Computed values

crystal; symmetry; functional; result
Ti₆C₅O; No. 123; r2SCAN; "ρ 4.99 g/cm³; formation energy with respect to competing phases 45 meV/atom; cohesive energy 7.05 eV per atom; D(E_F) 0.22 per eV per atom"
La₁₀Bi₈O₂₇; No. 1; r2SCAN; "ρ 7.10 g/cm³; formation energy with respect to competing phases 3 meV/atom; cohesive energy 5.65 eV per atom"